Within r2SCAN, RuCoGe2Si2 (R-3m) is found to have a formation energy from the elements of -0.16 eV atom⁻¹.
Within r2SCAN+D3(BJ), C4F6 (R-3m) (P = 3 GPa) is found to have an atomic volume of 11.3 Å^3/atom.
Within r2SCAN, PbCu2TiS4 (I222) (at 3 GPa) is found to have a computed band gap of 0.28 eV.
Within r2SCAN, Zn8S5Se2Te (P3m1) (-1.5% (0001) biaxial strain) is found to have an energy at which optical absorption first reaches 10 per micrometre of 3.576 eV, a reflectance R at λ = 589 nm of 20.64 %, a refractive index at a wavelength of 589 nm of 2.665, an Im(ñ) at 589 nm of 0.021, a refractive index at a wavelength of 193 nm of 2.574 and an Im(ñ) at 193 nm of 2.297.